Formula & Symmetry & System & Theory & Result & observed \\
\hline
L12 SnPt₃ & - & - & DFT (LDA) & magnetic moment per atom 0.00 μB/atom & - \\
Na5Si(PO4)3 & R32 & - & PBEsol, of the electrons alone, at long wavelengths & refraction index 1.604; refractive index anisotropy (Δn) 0.007 & - \\
Na2Li4Br3Cl3 & P3m1 & - & DFT-r2SCAN & mass density 2.45 g cm⁻³; energy above the convex hull of competing phases 47 meV atom⁻¹; atomisation energy per atom 3.24 eV atom⁻¹ & - \\
AlNiY & P6̄2m & - & r²SCAN, for the best-conducting or the mean polarisation & energy ħω_pl of the lowest plasma resonance (highest-conductivity or mean polarisation) 14.83 eV & - \\
CaP2O6 & Pbca & no spin & DFT-r2SCAN & mass density 2.47 g cm⁻³; atomisation energy per atom 5.56 eV atom⁻¹ & CaP2O6 (phase not stated): density 2.82 g/cm³ (298 K) \\
TlSe (thallium monoselenide) & Fm3̄m & - & DFT-PBEsol & magnetic moment per atom 0.00 μB/atom & - \\
Sr3Au2O6 & Pmmm & - & DFT-r2SCAN & optical dielectric constant calculated with r2SCAN 4.04 & - \\
CuTlO & I4̄m2 & - & DFT-r2SCAN & CBM effective mass 0.50 m0 & - \\
BaRa₄ & I4/m & - & isotropic Eliashberg theory in r²SCAN & Tc obtained from the isotropic Eliashberg equations with the r²SCAN functional 0.0 K & - \\
AlZnSbSe & Pmm2 & - & a calculation of effective masses (r²SCAN on HSE06's structure, without spin-orbit coupling) & smallest principal effective mass of holes 0.12 m0; energy separation to the next band at the valence band maximum 0.65 eV; smallest vertical gap to the next band up among states near the conduction band edge 0.69 eV; smallest separation ΔE_min to the next band for near-edge hole states 0.47 eV; mean m* of the heavier charge carrier (r²SCAN) 0.30 m0 & - \\
SnMgF₄ & P1̄ & - & r²SCAN+rVV10 & V/N 13.0 A^3/atom & - \\
Sr₃RhC₃N₃ & P6₃/m & - & DFT-r2SCAN & mass density 3.97 g cm⁻³; energy above the convex hull of competing phases -46 meV atom⁻¹; atomisation energy per atom 5.54 eV atom⁻¹ & - \\